## Fe3 Ge2 Zr1 (P6_3/mmc), neutral Fe self-interstitial, 36-atom supercell
mBEEF results
mean density of states in a window of roughly ±0.4 eV centred on E_F: 0.584 states/eV per atom
spin polarisation in the vicinity of the Fermi level: -9.81 %
total spin moment m_s of the cell: 34.03 μ_B
maximum spin magnetic moment on a single atom: 2.788 μ_B

## Mo1 Nb1 Se8 Ti2 (P1), S incorporated on the Se sublattice (site 1 of 4), site fraction 1/32
r²SCAN+D3(BJ) results
mean density of states in a window of roughly ±0.4 eV centred on E_F: 0.460 states/eV per atom

## O1 Sc2 Zr1 (Cmmm), neutral Xe in an interstitial position, 36-atom supercell
DFT-HSE06 results
mean density of states in a window of roughly ±0.4 eV centred on E_F: 0.528 states/eV per atom

## Au2 Co2 Ni1 Pt3 (P-1)
HSE12 results
mean density of states in a window of roughly ±0.4 eV centred on E_F: 0.265 states/eV per atom
spin polarisation in the vicinity of the Fermi level: -13.74 %
maximum spin magnetic moment on a single atom: 2.345 μ_B

## Si7C5Ge2 (Imm2), P substituting for Ge, 1 in 4
DFT-PBEsol results
mean density of states in a window of roughly ±0.4 eV centred on E_F: 0.123 states/eV per atom

## Nb3 Si2 (P4/mbm), Pb incorporated on the Si sublattice, site fraction 1/12
DFT-r2SCAN results
mean density of states in a window of roughly ±0.4 eV centred on E_F: 0.539 states/eV per atom

## Nb2 Se3 Te1 (P-6m2), Cl incorporated on the Te sublattice, site fraction 1/6
DFT-r2SCAN results
mean density of states in a window of roughly ±0.4 eV centred on E_F: 0.726 states/eV per atom

## NbV5CoRh (Pmm2)
DFT (LDA) results
mean density of states in a window of roughly ±0.4 eV centred on E_F: 1.093 states/eV per atom

## Au2 Ba1 Ca1 (P4/mmm), Zr incorporated on the Ca sublattice, site fraction 1/8
r²SCAN+SOC results
mean density of states in a window of roughly ±0.4 eV centred on E_F: 0.659 states/eV per atom

## RhCo2Ir6 (Immm)
DFT-PBEsol results
remark: doubtful
mean density of states in a window of roughly ±0.4 eV centred on E_F: 1.179 states/eV per atom
maximum spin magnetic moment on a single atom: 0.598 μ_B
energy relative to the composition-weighted average of RhCo8 and RhIr8 in their I4/mmm forms: -0.517 meV/atom

## D022 TaPd3 (I4/mmm), Rh incorporated on the Ta sublattice, site fraction 1/9
DFT-PBEsol results
mean density of states in a window of roughly ±0.4 eV centred on E_F: 0.476 states/eV per atom

## palladium silicide (P31m), Au incorporated on the Pd sublattice (4-fold site), site fraction 1/18
DFT-HSE06 results
mean density of states in a window of roughly ±0.4 eV centred on E_F: 0.138 states/eV per atom

## La2 Pt5 Zn5 (Pmmm), Ag incorporated on the Pt sublattice (next to 6 Zn), site fraction 1/10
r²SCAN+rVV10 results
mean density of states in a window of roughly ±0.4 eV centred on E_F: 0.455 states/eV per atom

## Bi1 La1 Y1 (I4/mmm)
DFT-r2SCAN results
mean density of states in a window of roughly ±0.4 eV centred on E_F: 0.918 states/eV per atom

## Hf1 Nb2 S8 Sn1 (P2/m), neutral antisite Sn on the S sublattice (next to 1 Nb and 2 Sn), 24-atom supercell
rVV10 results
mean density of states in a window of roughly ±0.4 eV centred on E_F: 0.389 states/eV per atom

## Ta2 V3 W1 (R-3m), neutral Ta vacancy, 24-atom supercell
LDA+U results
mean density of states in a window of roughly ±0.4 eV centred on E_F: 1.018 states/eV per atom